DFT results

At the HSE06 level, C on O's site next to Si on Al's site in alpha-Al2O3 in R-3c (remark: shallow levels aren't counted) shows a lowest stable charge state of -3 e.